Computed values

When F_O-Vac_O in hexagonal germania (charge 0, spin 1/2, about C1 symmetry, nucleus: F with 1 Ge at 1.73 Å, part of the defect, 3.17 Å from the atom with the most spin) is calculated with HSE06 hybrid DFT (remark: this charge is never the stable one; in a test radical the isotropic part was over 25% off the all-electron value), the smallest-magnitude ¹⁹F HFC tensor principal component is 15.8 MHz, the intermediate-magnitude principal value of the ¹⁹F hyperfine tensor is 17.7 MHz, the principal fluorine-19 hyperfine coupling of greatest magnitude is 30.1 MHz and the AFC^core(¹⁹F) is -0.85 MHz.
We ran HSE06 hybrid DFT on F_O-F_O in theta-aluminum oxide (C2/m, #12) (charge -1, spin 1/2, on the O site with 3 Al at a mean 1.83 Å and the O site with 3 Al at a mean 1.79 Å, about C1 symmetry, nucleus: F with 2 Al at 1.81 to 1.82 Å, part of the defect, 3.0 Å from the atom with the most spin) (remark: in a test radical the isotropic part was over 25% off the all-electron value) and found that its smallest-magnitude ¹⁹F HFC tensor principal component is 27.0 MHz, its intermediate-magnitude principal value of the ¹⁹F hyperfine tensor is 27.2 MHz, its principal fluorine-19 hyperfine coupling of greatest magnitude is 45.2 MHz and its AFC^core(¹⁹F) is -2.28 MHz.
We ran HSE06 hybrid DFT on F_O-F_O in magnesia (charge +1, spin 1/2, about D2h symmetry, nucleus: F with 4 Mg at 2.03 to 2.19 Å, part of the defect, 2.4 Å from the atom with the most spin, mean of 2 alike) (remark: this charge is never the stable one; in a test radical the isotropic part was over 25% off the all-electron value) and found that its smallest-magnitude ¹⁹F HFC tensor principal component is 1534 MHz, its intermediate-magnitude principal value of the ¹⁹F hyperfine tensor is 1534 MHz, its principal fluorine-19 hyperfine coupling of greatest magnitude is 1681 MHz and its AFC^core(¹⁹F) is 4.34 MHz.